{"compound": "the reaction Zr(CH3CH(CH2)CH3)Br3* → ZrBr3* + CH3CH(CH2)CH3* on Al-terminated D023-ZrAl3(110)", "method": "rev-vdW-DF2", "remark": "this method missed its lab check", "barrier height from the adsorbed reactant to the transition state [eV]": 0.50}
{"compound": "Si(111) surface with each topmost Si atom capped by one OH", "system": "C atom (in CH3; bonded to 3 H, and to Si of the surface) of reacted InMe3 (split into C2H7InO (with OH from the slab, with no bond to the surface) and CH3 (on Si)), adsorbate coverage of 0.87 per nm²", "method": "HSE06 ΔSCF on r2SCAN+rVV10 geometries", "remark": "not checked against measurements; an idealized termination; other products may be lower", "EB(C 1s) − EB(C 1s, C bonded to 3 H and In in gas-phase InMe3) [eV]": -0.86}
{"compound": "monoclinic HfO2", "space_group": "P21/c", "system": "Sn on Hf's site next to Ta on Hf's site, charge -1, atom: Ta with 7 O at 1.90 to 2.19 Å, part of the defect", "method": "HSE06 ΔSCF on r2SCAN geometries", "remark": "such values missed their lab check, which had only other elements; the frozen core may make Ta's shifts 10 to 20% too large; less sure, as charge may have moved towards the hole", "ΔEB(Ta 4f) relative to Ta_Hf (q = +1) [eV]": -1.51}
{"compound": "diamond (space group Fd-3m) doped with 3.12 at.% substitutional silicon on carbon sites (5.5×10²¹ atoms/cm³)", "system": "periodically doped with neutral impurities, r2SCAN cell parameters from before doping, excluding SOC", "method": "r2SCAN meta-GGA", "remark": "not checked against measurements", "doped-to-undoped conduction band velocity ratio at the filling level for one electron per dopant, corrected for supercell band folding": 0.98, "spectral weight of the unfolded conduction band at the hypothetical EF for n = N_dopant [%]": 89, "site-projected CB weight on Si (at the filling level for 1 electron/dopant) [%]": 8.7, "percentage contribution of the replaced atom to the undoped conduction band, at the level it would fill to if each dopant gave one electron [%]": 3.1}
{"compound": "CuAu-I ordered InGaAs2", "space_group": "P-4m2", "system": "Re on Ga's site, an ordered alloy, in its lowest form at each charge", "method": "HSE06 hybrid DFT", "remark": "not checked against measurements", "V_rel (q = 0) [Å^3]": -2.2, "slope of the defect formation energy versus biaxial strain in the (001) plane (tensile positive) for charge state 0 [meV/%]": 11, "change in defect formation energy per % tensile strain, uniaxial stress along tetragonal [100], in charge state 0 [meV/%]": 6}
{"compound": "Ge(100)-(2×1), with one OH and one H on each dimer, and every OH on the same side of the row", "system": "F atom (bonded to Ge of the surface; one of 2 alike) of reacted F2 (split into 2 × F (on Ge)), coverage 0.78 per nm²", "method": "PBEsol ΔSCF on r2SCAN+rVV10 geometries", "remark": "not checked against measurements; other products may be lower", "F 1s core-level shift (CLS) from F bonded to F in the free F2 molecule [eV]": -7.74}
{"compound": "Ge-Si bond oxidation in an aqueous medium with H2O2 as the oxidizing agent (SiGe represented by a Ge(SiH3)(OH)2-SiH3 cluster)", "system": "1 extra explicit H2O, 1 M etchant, multistep oxidation", "method": "r2SCAN-D4/SMD//B3LYP-D4", "remark": "this method missed its lab check; no saddle was found, so a constrained structure stands in for it; in ωB97M-V/SMD it lies below a neighboring minimum, so is no barrier from that side", "ΔG_TS2 relative to the free reactants (Ge-Si breaking, T = 25 °C) [kJ/mol]": 78.6}
{"compound": "baddeleyite (zirconia)", "system": "silicon substitutional on zirconium complexed with a hafnium substitutional on zirconium, charge -1, spin 1/2, about C1 symmetry, nucleus: Zr with 7 O at 2.03 to 2.31 Å, 2.93 Å from the atom with the most spin", "method": "HSE06 hybrid DFT", "CQ(⁹¹Zr) [MHz]": -24.4, "quadrupolar asymmetry parameter ηQ": 0.52, "local spin population from Voronoi analysis [electrons]": 0.002, "local s-channel spin population (PAW-sphere projection) [electrons]": 0.001}
{"compound": "S_O near the a-HfO2/monolayer WS2 interface", "system": "3.0 Å into the amorphous HfO2 from interface 1, at a site bonded to 3 Hf, Fermi level at the VBM of monolayer WS2, against orthorhombic S8 and O2 molecules", "method": "HSE06+D3(BJ)", "remark": "one site in one model; not checked against measurements", "ΔEf, charge state 0 [eV]": 3.91}
{"compound": "Ta4N5", "space_group": "I4/m", "system": "Cd on N's site, the lowest of the inequivalent sites, rich limits set by the pure elements or spontaneous vacancies, ignoring other compounds", "method": "optB86b-vdW on r2SCAN geometries", "remark": "not checked against measurements", "dissolution energy of Cd from bulk Cd (Ta-rich) [eV]": 3.30, "dissolution energy of Cd from bulk Cd (N-rich) [eV]": 5.34}
{"compound": "substitutional Si on the S site in freestanding GaS monolayer", "method": "HSE06 hybrid DFT", "remark": "such sites, shapes and spins missed their lab check", "M_tot (spin only, q = 0) [Bohr magnetons]": 0.0, "minimum Si–S distance for defect charge 0 [Å]": 2.29, "atomic charge of Si by Bader partitioning, total charge 0 [e]": 0.18, "M_tot (spin only, q = -1) [Bohr magnetons]": 1, "minimum Si–Ga distance for defect charge -1 [Å]": 2.35, "atomic charge of Si by Bader partitioning, total charge -1 [e]": -0.20}
{"compound": "amorphous In-Ga-Zn oxide (In:Ga:Zn = 5:1:3)", "system": "In atom (neighbours O at 2.05, 2.13, 2.15, 2.17 and 2.38 Å; nearest metal Zn at 2.79 Å; 3.98 Å from the defect) at interstitial H (charge +1; as a hydroxyl; nearest metals Zn at 2.4 Å, Zn at 2.5 Å, Zn at 2.5 Å, In at 2.6 Å and In at 2.7 Å)", "method": "LAK ΔSCF on r2SCAN geometries", "remark": "not checked against measurements; a learned potential made the glass; the structure isn't a minimum in HSE06; includes a lasting rearrangement of the glass; without the cell's charged background, about 0.2 eV higher per unit of positive charge", "core-electron binding energy shift ΔCEBE of In 3d from the In mean in the defect-free film [eV]": 0.25}